Computed values

wurtzite ZnO [P6₃mc], (10-10) facet, thickness t = 5.7 Å / PBE+D3(BJ) / electron affinity (EA): 4.5 eV [observed: electron affinity = 4.6 eV (single crystal, (10-10) face, sputtered and annealed, extrapolated to time zero after annealing, ARUPS)]
K₂SnTe₃ [Cmce], (001) facet, thickness t = 4.4 Å / AM05 / electron affinity (EA): 3.7 eV
Hf₂Ga [I4/mcm] / LDA (remark: doubtful: it includes the strain energy of another functional's geometry) / formation energy: -0.4 eV per atom
ordered In₀.₄Al₀.₆Sb [R3m], (11-20) facet, thickness t = 9.0 Å / PBE / calculated band gap Eg: 0.8 eV
GeSSe [P3m1], free-standing 2D crystal, 3 layers thick / r²SCAN+D3(BJ) (remark: doubtful: so small a gap may close between the k-points) / calculated band gap Eg: 0.1 eV
Cu6AlBi [P-6m2] / SevenNet-l3i5 (machine-learned potential) / cell volume per atom: 15 Å3/atom
TaWSe₄ [P-3m1] / rev-vdW-DF2 / density of states N(E) averaged over approximately EF ± 0.4 eV: 0.372 states/eV per atom
TiNbCN [P4/mmm], (110) facet, thickness t = 8.8 Å / PBE / density of states N(E) averaged over approximately EF ± 0.2 eV: 0.411 states/eV per atom
SiGe₅P₆, free-standing 2D crystal / HSE06@PBE (remark: doubtful: the result may have an error that comes from the set-up or the analysis) / electron affinity (EA): 3.8 eV
Mg₂SiGeAs₄ [I-4] / r2SCAN / theoretical density: 3.884 g/cm3 / mean nearest-neighbour distance: 2.432 Å / a-axis length: 5.934 Å / c-axis length: 10.90 Å / avg. distance from Ge to its 4 NNs: 2.441 Å / avg. distance from Si to its 4 NNs: 2.359 Å
BaFe2PAs [I4mm] / SevenNet-0 (machine-learned potential) / Voigt–Reuss–Hill shear modulus: 31.72 GPa / E_Hill: 81.86 GPa / elastic tensor component C11: 138.4 GPa / elastic tensor component C12: 33.16 GPa / elastic tensor component C13: 46.12 GPa / elastic tensor component C33: 75.80 GPa
AgAl₆ [R-3] / PET-MAD-S 1.6 (machine-learned potential) / Voigt–Reuss–Hill shear modulus: 40.27 GPa / E_Hill: 105.4 GPa / elastic tensor component C11: 146.4 GPa / elastic tensor component C12: 67.93 GPa / elastic tensor component C13: 61.35 GPa / elastic tensor component C33: 151.7 GPa